First-principles data

In the lab, MgAl2C2 (P-3m1) shows a = 3.368 Å. When T2-MgAl2C2 (space group P-3m1, No. 164) is calculated with GGA-PBE, the lattice parameter a is 3.394 angstrom, the c-axis length is 5.828 angstrom, the ρ is 2.921 g/cc and the avg. NN distance rNN is 2.114 angstrom.

When tetragonal ordered Si0.5Ge0.25Sn0.25 (space group P-4m2, No. 115) ((001) biaxial strain, ε = +2%) is calculated with MS2, the theoretical Eg (direct) is 0.527 eV.

We ran SevenNet-0 (machine-learned potential) on Ru2RhAgAl4 (space group R-3m) and found that its lowest optical-branch frequency at the BZ center (negative for an imaginary mode) is 68.67 1/cm.

We ran DFT-LDA on rhombohedral titanium nickel aluminum antimonide (Ti2Ni2AlSb) (space group R3m, No. 160) and found that its electron effective mass is 0.89 m0.

When rhombohedral Mg3 Pb1 Se2 Te2 (space group R3m, No. 160) is calculated with GGA-PBE, the ρ is 5.561 g/cc, the avg. NN distance rNN is 2.890 angstrom, the lattice parameter a is 4.161 angstrom, the c-axis length is 41.43 angstrom and the avg. NN distance at the Mg site (6 neighbors) is 2.898 angstrom.

We ran GGA-PBE on orthorhombic strontium chromium germanide (Sr3Cr2Ge2) (space group Pbcm, No. 57) and found that its enthalpy of formation is -0.04 eV atom⁻¹.

When orthorhombic Cu-Co-Pt-Ni compound CuCoPtNi (space group Pmmm, No. 47) (+1.5% biaxial strain in (100), no Poisson relaxation) is calculated with GGA-PBEsol (remark: doubtful: it includes the strain energy of another functional's geometry), the energy relative to the unstrained structure is -9.209 meV per atom.

When rhombohedral C1 Hf1 N1 Ti1 (space group R3m, No. 160) is calculated with r²SCAN, the density of states within about 0.2 eV of the Fermi energy is 0.294 states/eV per atom and the average Fermi velocity is 6.785 10⁵ m/s.

When vacancy-ordered double perovskite Cs2MoCl6 is calculated with HSE, the magnetic moment per atom is 0.22 μB per atom.

We ran GGA-PBE on tetragonal Ti-Rh-Co compound Ti2Rh3Co3 (space group P-4m2, No. 115) ((001) biaxial strain, ε = +1.5%) and found that its lattice parameter a is 3.774 angstrom, its c-axis length is 7.356 angstrom, its ρ is 9.212 g/cc, its avg. NN distance rNN is 2.609 angstrom, its minimum first-shell distance around Ti is 2.588 angstrom and its maximum first-shell bond length around titanium is 2.683 angstrom.

We ran GGA-PBEsol on tetragonal zirconium vanadium selenide (ZrVSe4) (space group P4/mmm, No. 123) and found that its enthalpy of formation is -0.70 eV atom⁻¹.

We ran PBE+U on tetragonal cesium copper chromium fluoride (Cs4CuCrF8) (space group I4/mcm, No. 140) and found that its enthalpy of formation is -2.74 eV atom⁻¹.

We ran GGA-PBEsol on tetragonal Co-Ag-Zn compound CoAgZn2 (space group P4/mmm, No. 123) (remark: doubtful) and found that its density of states within about 0.2 eV of the Fermi energy is 0.515 states/eV per atom.

When trigonal S1 Se1 Zr1 (space group P3m1, No. 156) is calculated with PBE+D3(BJ), the enthalpy of formation is -1.52 eV atom⁻¹.

We ran GGA-PBEsol on tetragonal cadmium zinc telluride (Cd2ZnTe3) (space group I-4m2, No. 119) (-1% uniaxial strain parallel to [001]) and found that its electron effective mass is 0.06 m0.

When ScSbGe2Te2 (space group P4mm) (+0.5% biaxial strain in the (001) plane) is calculated with PET-MAD-S 1.6 (machine-learned potential), the V/N is 24.2 A^3/atom.

When FeNbO4 (space group Cmmm) is calculated with GGA-PBEsol (remark: not the ground state), the lattice parameter a is 6.528 angstrom, the b-axis lattice constant is 6.699 angstrom, the c-axis length is 3.028 angstrom, the ρ is 5.335 g/cc, the avg. NN distance rNN is 1.982 angstrom and the minimum first-shell distance around Nb is 1.970 angstrom.

When rhombohedral C2 Si1 Zr1 (space group R3m, No. 160) is calculated with PET-OMAD-S+D3(BJ) (machine-learned potential) (remark: without LO-TO splitting), the ω_max(Γ) is 776 1/cm.

We ran r²SCAN on orthorhombic titanium niobium oxide (TiNbO4) (space group Cmmm, No. 65) (-0.75% uniaxial strain parallel to [100]) and found that its density of states within about 0.2 eV of the Fermi energy is 0.564 states/eV per atom, its energy relative to the unstrained structure is 0.890 meV per atom and its uniaxial stress (+ tensile, − compressive) is -3.428 GPa.

When monoclinic Al1 Ga1 In1 O6 Sc1 (space group Cm, No. 8) (+1.5% uniaxial strain parallel to [010]) is calculated with DFT-LDA (remark: doubtful: it includes the strain energy of another functional's geometry), the energy relative to the unstrained structure is 4.102 meV per atom.

Measurements on Al (Fm-3m) find a bulk modulus of 70 GPa. When cubic Al (space group Fm-3m, No. 225) is calculated with GGA-PBEsol, the K0 is 83 GPa.

We ran GGA-PBE on InAlAsSb (space group R3m) and found that its V/N is 29.8 A^3/atom.

When orthorhombic ordered GdGe0.5Si0.5 (space group Amm2, No. 38) (+1.6% biaxial strain in (001), no Poisson relaxation) is calculated with PET-OMat-S (machine-learned potential), the energy relative to the unstrained structure is 6.554 meV per atom and the average in-plane stress (σxx + σyy)/2 (tensile > 0) is 2.661 GPa.

We ran GFN1-xTB (tight binding) on CuPt-ordered InP0.5As0.5 (space group R3m, No. 160) and found that its G_Hill is 19.30 GPa, its Young's modulus E in the Hill approximation is 52.31 GPa, its single-crystal elastic constant C11 is 90.08 GPa, its single-crystal elastic constant C12 is 47.97 GPa, its single-crystal elastic constant C13 is 42.56 GPa and its single-crystal elastic constant C33 is 95.71 GPa.

We ran MACE-MPA-0 (machine-learned potential) on hexagonal Ag-In-Bi compound AgInBi2 (space group P-6m2, No. 187) and found that its lowest optical-branch frequency at the BZ center (negative for an imaginary mode) is 33.26 1/cm.

As measured, K (Im-3m) has a density of 0.87 g/cm³ (288 to 293 K). When face-centered cubic K is calculated with GGA-PBE, the ρ is 0.879 g/cc, the avg. NN distance rNN is 4.710 angstrom, the lattice parameter a is 6.661 angstrom and the shortest K–X distance (X any atom) is 4.710 angstrom.

We ran GGA-PBEsol on Mg2Zn3S4Se (space group R3m) (+3% uniaxial strain along [11-20]) and found that its electron effective mass is 0.17 m0.

We ran GFN1-xTB (tight binding) on rhombohedral ordered Ga1.5Al0.5O3 (space group R3, No. 146) (+3% biaxial strain in (0001), no Poisson relaxation) and found that its energy relative to the unstrained structure is 19.39 meV per atom and its average in-plane stress (σxx + σyy)/2 (tensile > 0) is 9.351 GPa.

We ran DFT-LDA on Sc2AlIn3N6 (space group P2/m) and found that its enthalpy of formation is -0.98 eV atom⁻¹.

When orthorhombic Ti-Mo compound TiMo (space group Cmmm, No. 65) is calculated with AM05 (remark: without LO-TO splitting), the ω_max(Γ) is 240 1/cm.

We ran GGA-PBE on tetragonal C2 Si1 Ta1 (space group P-4m2, No. 115) and found that its Debye temperature (elastic) is 406.5 K.

When tetragonal lead strontium hafnium oxide (PbSrHf2O6) (space group P4mm, No. 99) is calculated with DFT-LDA (remark: doubtful: it includes the strain energy of another functional's geometry), the enthalpy of formation is -3.32 eV atom⁻¹.